cubic TlF (space group Pm-3m)
functional: PBEsol
directional harmonic mean hole mass ⟨1/mh*⟩⁻¹: 0.206 m_e

RbBiS2 (space group R-3m)
functional: PBEsol
remark: doubtful
directional harmonic mean hole mass ⟨1/mh*⟩⁻¹: 0.903 m_e

monoclinic MgH4ZnO4 (space group P2/m)
functional: PBE+D4
remark: doubtful
directional harmonic mean hole mass ⟨1/mh*⟩⁻¹: 1.348 m_e

Cs2PbGeI6 (space group Fm-3m), +2% biaxial strain in the (001) plane
functional: PBEsol
directional harmonic mean hole mass ⟨1/mh*⟩⁻¹: 0.087 m_e
strain energy per atom: 5.175 meV per atom
avg. in-plane stress (+ = tension): 0.891 GPa

YInGaN3 (space group Imm2)
functional: PBE
remark: doubtful
directional harmonic mean hole mass ⟨1/mh*⟩⁻¹: 0.726 m_e

orthorhombic Ca3ZnF8 (space group Cmmm)
functional: PBEsol
remark: doubtful
directional harmonic mean hole mass ⟨1/mh*⟩⁻¹: 3.894 m_e

hexagonal La4MgOS6 (space group P63mc), +1% uniaxial deformation along [0001]
functional: r2SCAN
directional harmonic mean hole mass ⟨1/mh*⟩⁻¹: 0.837 m_e

Sn3Ge4Si3 (space group Cm)
functional: r²SCAN+rVV10
directional harmonic mean hole mass ⟨1/mh*⟩⁻¹: 0.078 m_e

monoclinic Na2CoAlO4 (space group C2/m)
functional: PBE
directional harmonic mean hole mass ⟨1/mh*⟩⁻¹: 4.611 m_e

rhombohedral MgZn2O3 (space group R3), at 15 GPa
functional: PBEsol
directional harmonic mean hole mass ⟨1/mh*⟩⁻¹: 0.751 m_e

orthorhombic HfGeO4 (space group Cmmm), (001) in-plane biaxial strain of +2%
functional: LAK
directional harmonic mean hole mass ⟨1/mh*⟩⁻¹: 1.826 m_e
strain energy per atom: 9.218 meV per atom
avg. in-plane stress (+ = tension): 7.577 GPa

rhombohedral Hg3Al2S6 (space group R3)
functional: PBE
directional harmonic mean hole mass ⟨1/mh*⟩⁻¹: 0.636 m_e

S (space group P3221)
functional: vdW-DF-C09
directional harmonic mean hole mass ⟨1/mh*⟩⁻¹: 1.506 m_e

orthorhombic MoCrO6 (space group Amm2), (001) in-plane biaxial strain of +3.6%
functional: r2SCAN
directional harmonic mean hole mass ⟨1/mh*⟩⁻¹: 1.556 m_e

PbCdSe2 (space group R3m)
functional: GLLB-SC
directional harmonic mean hole mass ⟨1/mh*⟩⁻¹: 0.644 m_e

hexagonal InGaO3 (space group P63/mmc), +2% biaxial strain in the (0001) plane, other dimensions held
functional: PBE
directional harmonic mean hole mass ⟨1/mh*⟩⁻¹: 1.531 m_e

monoclinic WMoO6 (space group P21)
functional: PBEsol
remark: doubtful
directional harmonic mean hole mass ⟨1/mh*⟩⁻¹: 1.650 m_e

CuPt-ordered InGaP2 (space group R3m), +1% uniaxial strain along [0001]
functional: PW91
directional harmonic mean hole mass ⟨1/mh*⟩⁻¹: 0.126 m_e
strain energy per atom: 0.897 meV per atom
axial stress under uniaxial loading (tensile positive): 1.229 GPa

monoclinic HfWO5 (space group C2/m), ordered, space group Cm, 86% unlike pairs
functional: PBE
remark: doubtful
directional harmonic mean hole mass ⟨1/mh*⟩⁻¹: 2.146 m_e

trigonal Sc2InN3 (space group P-3m1), at 3 GPa
functional: MS2
directional harmonic mean hole mass ⟨1/mh*⟩⁻¹: 0.410 m_e

SrZrO3 (space group Pm-3m), on the lattice of SrTiO3
functional: PBE
remark: doubtful
directional harmonic mean hole mass ⟨1/mh*⟩⁻¹: 0.577 m_e

Zn2InGaAl2O8 (space group Pm)
functional: PBE
remark: doubtful
directional harmonic mean hole mass ⟨1/mh*⟩⁻¹: 1.843 m_e

rhombohedral LiPO3 (space group R3m)
functional: r²SCAN+D3(BJ)
directional harmonic mean hole mass ⟨1/mh*⟩⁻¹: 2.221 m_e

Cs2AgSbCl6 double perovskite (space group Fm-3m), [110], [001] shear strain component = +5.4%
functional: PBE
remark: doubtful
directional harmonic mean hole mass ⟨1/mh*⟩⁻¹: 0.438 m_e

high-temperature LaBO3, -2% uniaxial deformation along [001]
functional: PBE
directional harmonic mean hole mass ⟨1/mh*⟩⁻¹: 1.425 m_e
strain energy per atom: 1.375 meV per atom
axial stress under uniaxial loading (tensile positive): -1.469 GPa

orthorhombic GaYN2 (space group Pmc21)
functional: PBE
directional harmonic mean hole mass ⟨1/mh*⟩⁻¹: 1.215 m_e

rhombohedral LiNaTa2O6 (space group R3)
functional: PBE
directional harmonic mean hole mass ⟨1/mh*⟩⁻¹: 2.788 m_e

tetragonal Ca2ZrSnO6 (space group P4/mmm)
functional: r2SCAN
remark: doubtful
directional harmonic mean hole mass ⟨1/mh*⟩⁻¹: 1.421 m_e

PbSrSn2O6 (space group P4/mmm)
functional: PBEsol
remark: doubtful
directional harmonic mean hole mass ⟨1/mh*⟩⁻¹: 1.311 m_e

cubic KBiTi2O6 (space group Fm-3m), at 8 GPa
functional: PBE
remark: doubtful
directional harmonic mean hole mass ⟨1/mh*⟩⁻¹: 1.403 m_e

Zr2Br5Cl3 (space group P1)
functional: GLLB-SC
remark: doubtful
directional harmonic mean hole mass ⟨1/mh*⟩⁻¹: 1.743 m_e

tetragonal ZnSnO2 (space group P4mm)
functional: rev-vdW-DF2
remark: doubtful
directional harmonic mean hole mass ⟨1/mh*⟩⁻¹: 0.862 m_e